Calculated properties

Compound & Symmetry & Case & Method & Remark & Electron affinity [eV] & experiment \\
\hline
Ga2 S1 Se1 & P3m1, #156 & ultrathin sheet, layer count 2 & HSE06@PBE & doubtful & 3.43 & - \\
Al4P3As & R3m & (11-20) surface, 3.9 Å film & HSE06 & - & 3.51 & - \\
Pt1 S2 Se2 Sn1 & C2/m, #12 & ultrathin sheet, layer count 2 & HSE06@PBE & - & 4.68 & - \\
Pb1 Sn1 Te2 (110) & P4/mmm, #123 & 6.4 Å thick layer & PBEsol & - & 3.43 & - \\
β-Ge3N4 (0001) & - & 6.2 Å thick layer & SCAN & - & 5.02 & - \\
HfZrO4 & Pmmn & (010) surface, 5.4 Å film & HSE06@PBE & - & 1.56 & - \\
Ge1 N4 Si2 (010) & P2_1/m, #11 & 7.4 Å thick layer & PBE+D3(BJ) & - & 4.81 & - \\
Mg1 O1 (100) & P4_2/mnm, #136 & 5.6 Å thick layer & AM05 & - & 1.42 & Mg1 O1 (Fm-3m): electron affinity 1 eV \\
O2 Pb1 Sn1 & Imma, #74 & ultrathin sheet, 1-layer-thick film & PBE0@PBE & - & 1.60 & - \\
Ag1 Br1 Cl3 Li3 (100) & I4mm, #107 & 7.8 Å thick layer & HSE06@PBE & - & 2.80 & - \\
Al1 As1 Ga1 N1 (11-20) & P3m1, #156 & 5.3 Å thick layer & LDA & - & 4.43 & - \\
K2Se3 & Cmc21 & (110) surface, 17.9 Å film & WC & - & 3.49 & - \\